Computed values

[HSE06 with spin-orbit coupling] orthorhombic PtSnSe (Pca21, no. 29): minimum direct gap minus fundamental gap from HSE06 with spin-orbit coupling = 0.20 eV, HSE06 energy gap without minus with spin-orbit interaction = -0.02 eV
[HSE06 with spin-orbit coupling] rhombohedral CdSn2GeSe4 (R3m, no. 160): minimum direct gap minus fundamental gap from HSE06 with spin-orbit coupling = 0.22 eV, HSE06 energy gap without minus with spin-orbit interaction = 0.06 eV
[HSE06 with spin-orbit coupling] orthorhombic TlPbF3 (Pnma, no. 62): minimum direct gap minus fundamental gap from HSE06 with spin-orbit coupling = 0.05 eV, HSE06 energy gap without minus with spin-orbit interaction = 0.31 eV
[HSE06 with spin-orbit coupling] tetragonal LiCuIn2Te4 (I-4, no. 82): minimum direct gap minus fundamental gap from HSE06 with spin-orbit coupling = 0.00 eV, HSE06 energy gap without minus with spin-orbit interaction = 0.27 eV
[HSE06 with spin-orbit coupling] tetragonal CuCd2AlTe4 (I-4, no. 82): minimum direct gap minus fundamental gap from HSE06 with spin-orbit coupling = 0.00 eV, HSE06 energy gap without minus with spin-orbit interaction = 0.25 eV
[HSE06 with spin-orbit coupling] trigonal ZrCuPS (P3m1, no. 156): minimum direct gap minus fundamental gap from HSE06 with spin-orbit coupling = 0.50 eV, HSE06 energy gap without minus with spin-orbit interaction = 0.01 eV
[HSE06 with spin-orbit coupling] monoclinic Li3Ti4Pd2Pt2In3Sn (Cm, no. 8): minimum direct gap minus fundamental gap from HSE06 with spin-orbit coupling = 0.09 eV, HSE06 energy gap without minus with spin-orbit interaction = 0.00 eV
[HSE06 with spin-orbit coupling] trigonal NaLi2Ca3Mg3SbAs2Te3 (P31m, no. 157): minimum direct gap minus fundamental gap from HSE06 with spin-orbit coupling = 0.06 eV, HSE06 energy gap without minus with spin-orbit interaction = 0.19 eV
[HSE06 with spin-orbit coupling] GaSiTe (R-3m): minimum direct gap minus fundamental gap from HSE06 with spin-orbit coupling = 0.33 eV, HSE06 energy gap without minus with spin-orbit interaction = 0.09 eV
[HSE06 with spin-orbit coupling] trigonal Mg2PbAs2 (P-3m1, no. 164): minimum direct gap minus fundamental gap from HSE06 with spin-orbit coupling = 0.00 eV, HSE06 energy gap without minus with spin-orbit interaction = 0.40 eV
[HSE06 with spin-orbit coupling] sulvanite-type Cu3VTe4 (P-43m): minimum direct gap minus fundamental gap from HSE06 with spin-orbit coupling = 0.31 eV, HSE06 energy gap without minus with spin-orbit interaction = 0.10 eV
[HSE06 with spin-orbit coupling] rhombohedral YAl3(BO3)3(OH)3 (R3, no. 146): minimum direct gap minus fundamental gap from HSE06 with spin-orbit coupling = 0.04 eV, HSE06 energy gap without minus with spin-orbit interaction = 0.00 eV
[HSE06 with spin-orbit coupling] orthorhombic GeS (germanium(II) sulfide) (Cmcm, no. 63): minimum direct gap minus fundamental gap from HSE06 with spin-orbit coupling = 0.56 eV, HSE06 energy gap without minus with spin-orbit interaction = 0.00 eV
[HSE06 with spin-orbit coupling] orthorhombic GeTe (germanium monotelluride) (Cmc21, no. 36): minimum direct gap minus fundamental gap from HSE06 with spin-orbit coupling = 0.23 eV, HSE06 energy gap without minus with spin-orbit interaction = 0.13 eV
[HSE06 with spin-orbit coupling] orthorhombic SiSe (silicon monoselenide) (Cmc21, no. 36): minimum direct gap minus fundamental gap from HSE06 with spin-orbit coupling = 0.00 eV, HSE06 energy gap without minus with spin-orbit interaction = 0.01 eV
[HSE06 with spin-orbit coupling] Be2(BO3)(OH)·H2O (P1): minimum direct gap minus fundamental gap from HSE06 with spin-orbit coupling = 0.22 eV, HSE06 energy gap without minus with spin-orbit interaction = 0.00 eV
[HSE06 with spin-orbit coupling] monoclinic Cs4MgBi2 (P21/c, no. 14): minimum direct gap minus fundamental gap from HSE06 with spin-orbit coupling = 0.00 eV, HSE06 energy gap without minus with spin-orbit interaction = 0.33 eV
[HSE06 with spin-orbit coupling] SiSe2 (I-42d): minimum direct gap minus fundamental gap from HSE06 with spin-orbit coupling = 0.14 eV, HSE06 energy gap without minus with spin-orbit interaction = 0.07 eV